First-principles data

r2SCAN+rVV10 predicts that tetragonal ZrRh2SnSb2 (space group P-42m) has a magnetic moment of 0.0 μB/atom.
r2SCAN predicts that rhombohedral CaSn2As2 (space group R-3m) has a magnetic moment of 0.0 μB/atom.